* diamond cubic Si (Fd-3m, no. 227), Au-Mn pair (Au_Si–Mnᵢ), charge 0, spin 2, about Cs symmetry: PBEsol on HSE06 geometries (remark: sensitive to the k-mesh) total spin population on the Au atoms -0.02 electrons, total spin population on the Mn atoms 3.09 electrons, total spin population on the Si atoms 0.92 electrons
* cubic diamond (C), substitutional Au, charge -2, spin 1/2, about Cs symmetry: r²SCAN on HSE06 geometries total spin population on the Au atoms 0.24 electrons, total spin population on the C atoms 0.76 electrons
* 4H-SiC (P6₃mc, no. 186), substitutional Au on the Si site, 4H polytype, charge +1, spin 1, on the hexagonal site of Si, about Cs symmetry: DD-PBE0 on HSE06 geometries (remark: the ground state is unsure) total spin population on the Au atoms 0.38 electrons, total spin population on the C atoms 1.43 electrons, total spin population on the Si atoms 0.19 electrons